Simulation summary

| formula | symmetry | system | theory | remark | result | expt. |
|---|---|---|---|---|---|---|
| Sc6AsS4 | Cmcm | - | DFT-r2SCAN | - | ρ$_{calc}$ 3.85 g cm⁻³; formation energy ΔE$_{cp}$ relative to the most competing phases 12 meV atom⁻¹; E$_{coh}$ 5.35 eV atom⁻¹; Fermi-level density of states 0.60 per eV per atom | - |
| Ag$_{2}$SSe$_{2}$Sn | Cmc2$_{1}$ | - | r²SCAN+rVV10 | - | ρ$_{calc}$ 5.58 g cm⁻³; formation energy ΔE$_{cp}$ relative to the most competing phases 39 meV atom⁻¹; E$_{coh}$ 3.31 eV atom⁻¹ | - |
| K2NiF4-type MoO$_{4}$Sr$_{2}$ | - | - | r²SCAN+rVV10 | - | formation energy per atom -2.8 eV atom⁻¹ | - |
| HoPO4 | I41/amd | (100) surface | DFT-r2SCAN | - | surface energy 0.8 J m-2 | - |
| AgB$_{26}$N$_{27}$ | Cm | - | DFT-HSE06 | - | computed energy gap 2.1 eV | - |
| F$_{9}$NbSe | R3 | - | DFT-HSE06 | - | computed energy gap 7.0 eV | - |
| Si$_{4}$Y$_{2}$Zr$_{3}$ | P4$_{1}$2$_{1}$2 | - | r²SCAN+rVV10 | - | ρ$_{calc}$ 5.19 g cm⁻³; formation energy ΔE$_{cp}$ relative to the most competing phases -25 meV atom⁻¹; E$_{coh}$ 6.06 eV atom⁻¹; Fermi-level density of states 0.64 per eV per atom | - |
| AlNiZr(0001) surface | P$\bar{6}$2m | - | RPA, on RPBE's structures | - | RPA adsorption energy of CO -2.98 eV | - |
| TaV2Te6 | C2/m | - | r²SCAN+rVV10 | - | largest local moment 1.74 μB; saturation magnetisation μ_0M_s 0.00 T; Fermi-level spin polarization magnitude 0.00 %; energy gain of the FM state over the most stable alternative spin configuration -4 meV per magnetic atom | - |
| CdInIr(001) surface | Pmmm | - | DFT-r2SCAN | - | surface energy 1.1 J m-2 | - |
| Cu$_{3}$LaO$_{4}$(211) surface | Pm$\bar{3}$n | - | DFT-r2SCAN | - | workfunction 4.6 eV | - |
| Ni$_{2}$Si$_{3}$ | P6$_{3}$/mmc | chlorine interstitial (Cl$_\text{i}$) | DFT-r2SCAN | - | ΔV on adding one Cl atom 23.5 Å³; Cl-induced change in net cell magnetic moment (one atom added) 0.00 μB | - |
| Na2CdSnS4 | I-4 | - | HSE06+D3 | - | computed minimum vertical gap between the valence and conduction bands 3.08 eV; computed band gap with SOC 3.08 eV; ρ$_{calc}$ 3.35 g cm⁻³; formation energy ΔE$_{cp}$ relative to the most competing phases 65 meV atom⁻¹ | - |
| ErFS | P4/nmm | - | DD-RSH-CAM | 4f levels left out | computed smallest vertical gap relative to the band gap E$_{g}$, both from DD-RSH-CAM 0.00 eV | - |
| Ag$_{5}$BaLa$_{4}$ | P4/mmm | - | DFT-r2SCAN | - | magnetization M 0.0 μ_B/atom | - |
| Ag$_{16}$IrS$_{16}$Sn$_{7}$Te$_{8}$(110) surface | Fmm2 | - | r²SCAN+rVV10 | perhaps lowered by a distortion | surface energy 0.4 J m-2 | - |
| CdOZr$_{3}$(130) surface | Cmcm | - | DFT-r2SCAN | - | meta-GGA (r2SCAN) adsorption energy for *H -1.20 eV | - |
| ordered BiTe$_{0.5}$Se$_{2.5}$(130) surface | Cmcm | - | r²SCAN+rVV10 | - | surface energy 0.2 J m-2 | - |
| AlF$_{5}$Mn | Cmcm | - | r²SCAN+U | - | ρ$_{calc}$ 3.47 g cm⁻³; formation energy ΔE$_{cp}$ relative to the most competing phases 12 meV atom⁻¹ | AlF5Mn (Ama2): density = 3.52 g/cm³ (pycnometry) |
| CuHg3Se4 | I-42m | - | r²SCAN+rVV10 | - | elongation of the Wulff shape 1; flatness of the equilibrium crystal shape 1.02; proportion of the equilibrium particle surface occupied by the dominant facet type 54 %; average surface energy of the equilibrium crystal shape 0.39 J m-2; 5 nm particle formation energy -0.116 eV atom⁻¹; Wulff crystal sphericity 0.96 | - |
| Pd$_{9}$Sb$_{2}$Zn | P4/mmm | - | DFT-r2SCAN | - | formation energy per atom -0.4 eV atom⁻¹ | - |
| CdGa$_{4}$SSb$_{4}$ | R3m | - | DFT-r2SCAN | - | formation energy per atom -0.3 eV atom⁻¹ | - |
| La$_{35}$LuMo$_{6}$O$_{72}$ | P1 | - | DFT-r2SCAN | - | cell volume per atom 16 Å³/atom | - |
| PrNiB4 | I4/mmm | - | DFT-r2SCAN | - | formation energy per atom -0.6 eV atom⁻¹ | - |